Formula; Symmetry; Case; Theory; Remark; Result
trigonal Fe3B7O13I boracite; -; -; r²SCAN+U; -; "largest atom-resolved magnetic moment 3.40 Bohr magnetons; magnetization 0.00 T; energy by which FM order is favored over the best competing order -13 meV per magnetic atom"
Rh3Fe2LiO8; #160; (01-15) surface plane; r²SCAN+U; may be polar; surface energy γ 1.40 J m-2